Zr4ScN in C2/c by r2SCAN meta-GGA (remark: metallic, and in good metals electrons carry most of the heat) => bulk over shear modulus 1.92, longitudinal sound speed 5.52 km/s, transverse sound speed 3.06 km/s, mean sound speed 3.40 km/s, Debye temperature 371 K, minimum lattice thermal conductivity 0.87 W/(m K)
K3HoSi2O7 in P63/mcm by r2SCAN meta-GGA => mean electron effective mass 0.58 electron masses
AgPd2Te3 in P-3m1 by r2SCAN meta-GGA => states at the Fermi level 0.21 per eV per atom
FeCdCaF6 in P42nm by r2SCAN+U => field gradient Vzz (Fe) 18.2 ×10²¹ V/m², field gradient's asymmetry (Fe) 0.27
orthorhombic MgLiN by r2SCAN meta-GGA => electron density of states mass 0.56 m_e, effective density of conduction states at 300 K 1.1e+19 per cm³, distance to the next conduction band 0.00 eV, hole mass 1.5 m_e, hole density of states mass 3.0 m_e, effective density of valence states at 300 K 1.3e+20 per cm³
SrCuZn2 in R3m by r2SCAN meta-GGA => theoretical band gap 0.0 eV
HgAgSI in P212121 by r2SCAN+rVV10 => shear modulus 7.0 GPa, Young's modulus 19.5 GPa, Poisson ratio 0.38, density 6.73 g/cm³, hydrostatic bulk modulus 26.9 GPa, universal anisotropy index 1.2 [measured: HgAgSI (low-temperature orthorhombic): density 6.68 g/cm³ (X-ray density)]
BaY4Te6 in Cmcm by r2SCAN+rVV10 => plasma frequency 2.36 eV, rms Fermi velocity 4.40 ×10⁵ m/s, resistivity times mean free path 41.2 ×10⁻¹⁶ Ω m², lowest plasma frequency 0.78 eV, highest plasma frequency 2.87 eV, resistivity times mean free path along best axis 27.7 ×10⁻¹⁶ Ω m²